Compound; Symmetry; System; Theory; Work function [eV]
Ca4RhAu3; R-3m; (10-10) surface, 4.3 Å film; r²SCAN; 2.64
L12 Cu3Ag; #221; (111)-oriented surface, 8.6 Å slab; r²SCAN+rVV10; 4.79
Mn4Fe2PtNi3; P4mm; (110) surface, 6.0 Å film; r²SCAN; 4.48
Au3Sb2 (gold antimonide); #166; (11-20)-oriented surface, 7.9 Å slab; HSE; 4.74